Calculated properties

GFN1-xTB (tight binding) predicts that Zr2S3 (zirconium sulfide) [C2/m, #12] (-1.5% axial strain in the [100] direction) has a V/N of 21.8 Å³/atom.

DFT-r2SCAN predicts that CaZrN2 (calcium zirconium nitride) [P4/nmm, #129] has a median optical excitation energy of 5.952 eV.

DFT-r2SCAN gives MnNiGa4 [P4/mmm] a density of 7.180 g/cc, a mean distance to the closest neighbouring atom of 2.524 Å, a unit cell dimension a of 2.798 Å, a c lattice constant of 11.60 Å and an average nearest-neighbor distance at the 5-coordinate Ga site of 2.562 Å.

DFT-r2SCAN predicts that TiNb2Si2C5 [P3m1, #156] has a ΔEf of -0.11 eV atom⁻¹.

GW (G₀W₀@HSE06) gives Hf2ZrSiC4 [P3m1, #156] (P3m1 configuration, 20% heteroatomic pairs) a theoretical bandgap of 1.78 eV.

DFT-PBEsol gives SrScAgTe3 (strontium scandium silver telluride) [Cmcm, #63] a bulk modulus of 44 GPa.

TM predicts that intermetallic FeCoZn [P6_3/mmc, #194] (remark: doubtful: it includes the strain energy of another functional's geometry) has a ΔEf of 0.08 eV atom⁻¹.

DFT-r2SCAN predicts that intermetallic MnPd5 [Amm2, #38] has a density of electronic states g(E) within roughly 0.4 eV on either side of the Fermi level of 1.197 states/eV per atom and a largest local magnetic moment (spin contribution) of 4.313 Bohr magnetons.

DFT-r2SCAN gives intermetallic Y4Rh3Pt [P4/mmm, #123] ((110) biaxial strain, ε = +2%) (remark: doubtful) a strain energy of 7.765 meV atom⁻¹.

HSE06+D3(BJ) gives Ag2ZrCl6 [R-3] a theoretical min. direct gap of 4.261 eV.

LDA+U gives BaVI4 (barium vanadium iodide) [P2/m, #10] (parallel magnetic moments) a magnetic moment per atom of 0.50 μB per atom.

vdW-DF3-opt2 predicts that Zr2CoGe (zirconium cobalt germanide) [P2_1/m, #11] has a density of electronic states g(E) within roughly 0.2 eV on either side of the Fermi level of 0.954 states/eV per atom.

In experiments on unstrained TaSe2 (2H, P63/mmc), the band gap is 0 eV (a metal, no gap). HISS+SOC gives 2Ha-TaSe2 (-3% axial strain in the [11-20] direction) a theoretical bandgap of 0.00 eV.

DFT-r2SCAN gives ZnIn2SnN4 (zinc indium tin nitride) [Pm, #6] a V/N of 14.6 Å³/atom.

DFT-PBEsol gives Ag2Sn3Pb [Pn-3m] a V/N of 25.5 Å³/atom.

DFT-r2SCAN gives Cs2SnF6 (cesium tin fluoride) [Fm-3m, #225] (remark: without LO-TO splitting) an ω_max(Γ) of 559 cm⁻¹.